At the QSGW level, GeLiSbTe3 (space group P3m1) shows a least direct gap by QSGW of 1.24 eV.

According to QSGW, cubic dimagnesium germanide has a least direct gap by QSGW of 2.04 eV. When it is measured, the smallest direct gap is 1.64 eV (antifluorite, E0 transition at k = 0, tentative assignment, electroreflectance).